When AlBr2I (space group P-1) (at 2 GPa) is calculated with PET-OMat-S+D3(BJ) (machine-learned potential), the lowest zone-centre optic mode frequency (negative when imaginary) is 43.10 cm-1.

We ran PET-OMAD-S (machine-learned potential) on Li4CaSb2 (space group R-3m) and found that its second-order elastic constant C44 is 19.16 GPa, its Poisson's ratio (Hill) is 0.182, its longitudinal acoustic velocity (polycrystalline average) is 4.353 km/s, its transverse sound velocity v_t of the polycrystalline aggregate is 2.714 km/s and its θ_D from elastic constants is 321.8 K.

When CsCdAs (space group P4/nmm) is calculated with SevenNet-0 (machine-learned potential), the enthalpy of formation is -0.43 eV/atom.

We ran DFT-LDA on Ba2AgP (space group R-3m) and found that its lowest zone-centre optic mode frequency (negative when imaginary) is 64.87 cm-1.